Simulation summary

1. single F atom interacting with a perfect free-standing graphene monolayer: transition-state theory on r2SCAN+rVV10 (remark: not checked against measurements; bonds of the sheet break open; the atom probably desorbs more easily than it passes; rough, by a factor of ten or more; no tunnelling) base-10 logarithm of the through-sheet barrier-crossing rate in s⁻¹ (from the landing position, 25 °C) -144.7, log10 A in s⁻¹, penetration from the landing site, 25 °C 12.2, base-10 logarithm of the through-sheet barrier-crossing rate in s⁻¹ (from the landing position, 400 °C) -57.1, log10 A in s⁻¹, penetration from the landing site, 400 °C 12.4
2. the reaction AlH2(dmap)* → AlH2* + dmap* on Al-terminated NiAl(100), dmap: 1-dimethylamino-2-propoxide: RPBE//rev-vdW-DF2 (remark: only an estimate, as no saddle converged) activation energy (E_a) relative to the adsorbed reactant state 1.60 eV, TS energy vs. gas-phase reactant -0.42 eV
3. (101)-oriented alpha-cristobalite SiO2 with 4.9 Q3 Si-OH surface sites per nm², band of the Si-O stretch of O bonded to Hf and Si (one mode per cell) at the reacting site before the step O-Hf(C5H5)(NMe2)(OH)* + H2O → O-Hf(C5H5)(OH)2* + HNMe2 (earlier: HfCp(NMe2)3 binds at O-H and loses NMe2 as HNMe2, then H2O replaces the grafted group's NMe2 with OH, releasing HNMe2), 1.6 nm² cell: rev-vdW-DF2 average bond length for the stretching mode 1.613 Å
4. a C dangling bond (backed by three Si) near the interface of Al2O3 on 4H-SiC(0001), 0.9 Å into the 4H-SiC from interface 2, the C face, (000-1), of 4H-SiC against Al2O3, total charge 0, reaction: C-H → bare C + H in a nearby bond: HSE06 + transition-state theory with a kT/h prefactor (remark: one path at one site in one model; may include a change elsewhere in the stack; this method missed its lab check) order of magnitude, log10(k/s⁻¹), of the forward rate with zero-point vibrational energy correction at 125 °C -25.0, order of magnitude, log10(k/s⁻¹), of the forward rate with zero-point vibrational energy correction at 400 °C -9.3, log10(k_reverse [s⁻¹]) at 125 °C, incl. ZPE 4.7, log10(k_reverse [s⁻¹]) at 400 °C, incl. ZPE 8.3
5. α-quartz GeO2 (space group P3121), Al on Ge's site next to Si on Ge's site, charge +1, spin 1, about C1 symmetry, nucleus: O with 1 Al at 1.84 Å and 1 Ge at 1.86 Å, with the most spin: DD-PBE0 on HSE06 geometries ¹⁷O Fermi contact term -29.3 MHz, ¹⁷O anisotropic HFCC A_aniso (A∥ = A_iso + 2A_aniso) -67.4 MHz, ¹⁷O quadrupole coupling constant -14.4 MHz, spin-up minus spin-down electron count in the atom's Voronoi cell 0.914 electrons
6. amorphous In-Zn oxide (In:Zn = 1:2), O atom (bonded to 1 In and 3 Zn; 2.79 Å from the defect) at an O vacancy holding two H (charge 0; as two H on metals; the missing O was bonded to 2 In and 1 Zn; nearest metals Zn at 1.8 Å, In at 1.9 Å, In at 2.4 Å, In at 3.1 Å and Zn at 3.6 Å): r²SCAN (remark: not checked against measurements; a learned potential made the glass; with the core hole its sign may differ) O 1s XPS binding energy shift (initial-state approximation) referenced to the mean of all O sites in the defect-free film -0.50 eV, O 1s binding energy shift without final-state effects, relative to the same atom in the absence of the defect 0.01 eV
7. HF-induced scission of the Si–O linkage of Si(OH)3-OH in the aqueous phase, 6 further explicit waters, etchant at 1 mol/L, associative path: PBE0-D3(BJ)/SMD//B3LYP-D4 (remark: this method missed its lab check; in ωB97M-V/SMD it lies below a neighboring minimum, so is no barrier from that side) ΔG of TS2 vs. separated reactants (H transfer, 25 °C) 32.7 kJ mol⁻¹
8. amorphous Ga-Zn oxide (Ga:Zn = 1:2), O atom (bonded to 1 Ga and 2 Zn; 3.27 Å from the defect) at an O vacancy holding one H (charge -1; as H on metal; the missing O was bonded to 3 Ga; nearest metals Ga at 1.5 Å, Ga at 1.9 Å, Ga at 2.0 Å, Zn at 2.5 Å and Zn at 3.4 Å): LAK on r2SCAN geometries (remark: such values missed their lab check; a learned potential made the glass; it may ionize in a larger cell; metals trap two of the electrons, and in HSE06 such forms are almost never as stable as charge +1) ¹⁷O quadrupole coupling constant (C_Q) 4.31 MHz
9. clean rutile SnO2 (110) surface, ordered monolayer of the phosphonic acid C12H11O3P (R-PO(OH)2 → RPO3H* + H*, R = biphenyl-4-yl, H* on a surface anion), 4.66 molecules per nm², 2 per cell: rev-vdW-DF2 (remark: this kind of calculation missed its lab check; sensitive to the slab's thickness; not every molecule is bonded to the surface; protons moved, so the layer isn't quite the equation's product) ML thickness (top atom of uncoated substrate to top atom of film, leaving out H) 10.7 Å
10. polar orthorhombic (Pca21) Hf0.5Zr0.5O2 with Sc on 3.12% of the cation sites and P on 3.12% of the cation sites, stress-free, one quasi-random Hf15Zr15ScPO64 cell, uniform polarization reversal with oxygen crossing the cation planes, through Pbcm: GGA-PBEsol (remark: the same calculation in r2SCAN+rVV10 missed its lab check; real films switch at far lower fields) intrinsic coercive field for forward switching, from the steepest slope of the energy path 32.9 MV/cm, backward intrinsic coercive field (maximum-slope estimate from the switching path) 33.8 MV/cm
11. S/m-HfO2(-111) (bare surface), coverage 0.76 per nm²: r2SCAN+rVV10 (remark: not checked against measurements) E_ad (negative values indicate attraction to the surface) -2.68 eV
12. amorphous In-Zn oxide (In:Zn = 1:1), O atom (bonded to 3 In and 1 Zn; 3.37 Å from the defect) at an O vacancy holding one H (charge +1; as H on metal; the missing O was bonded to 2 In and 2 Zn; nearest metals Zn at 1.9 Å, In at 2.1 Å, Zn at 2.6 Å, In at 3.0 Å and In at 3.6 Å): LAK on r2SCAN geometries (remark: such values missed their lab check; a learned potential made the glass) ¹⁷O quadrupole coupling constant (C_Q) -2.07 MHz
13. m-ZrO2, substitutional Ru impurity at the Zr site (Ru_Zr), charge -1, spin 1/2, about C1 symmetry, nucleus: O with 3 Zr at 2.14 to 2.26 Å and 1 Ru at 2.16 Å, 2.16 Å from the atom with the most spin: DD-PBE0 on HSE06 geometries ¹⁷O Fermi contact term -9.44 MHz, ¹⁷O anisotropic HFCC A_aniso (A∥ = A_iso + 2A_aniso) -4.04 MHz, ¹⁷O quadrupole coupling constant -2.25 MHz, spin-up minus spin-down electron count in the atom's Voronoi cell 0.021 electrons
14. clean rutile TiO2 (110) surface, ordered monolayer of the sulfonic acid C12H26O3S (R-SO3H → RSO3* + H*, R = dodecyl, H* on a surface anion): BEEF-vdW on rev-vdW-DF2 geometries (remark: this kind of calculation missed its lab check; sensitive to the slab's thickness; at one density or more, not every molecule is bonded to the surface; at one density or more, protons moved, so the layer isn't quite the equation's product) SAM packing density with the lowest energy per adsorbate (2.61 vs 3.49 vs 5.23) 2.61 molecules/nm²
15. reaction Al(N(CH3)2)2* → Al(N(CH3)2)* + N(CH3)2* on Al-terminated θ-CuAl2(001) precovered with 13.7 O per nm², 1.46 nm² cell: rev-vdW-DF2 (remark: this method missed its lab check on clean surfaces' barriers; the surface itself rearranges; the layer rearranges into a lower form than its reference; the layer has a lower arrangement that the search missed; the saddle has no imaginary mode on a rigid slab; counts from the reactant's rearranged layer; may include a further rebuilding of the surface) activation energy (E_a) relative to the adsorbed reactant state 0.18 eV
16. rocksalt MgO, defect pair of a substitutional Ti impurity at the Mg site and a substitutional B impurity at the Mg site (Ti_Mg–B_Mg), charge +1, spin 1, about C1 symmetry, nucleus: O with 5 Mg at 2.08 to 2.12 Å and 1 Ti at 2.18 Å, 2.18 Å from the atom with the most spin: PBEsol on HSE06 geometries ¹⁷O Fermi contact term -2.55 MHz, ¹⁷O anisotropic HFCC A_aniso (A∥ = A_iso + 2A_aniso) -2.60 MHz, ¹⁷O quadrupole coupling constant 0.66 MHz, spin-up minus spin-down electron count in the atom's Voronoi cell 0.043 electrons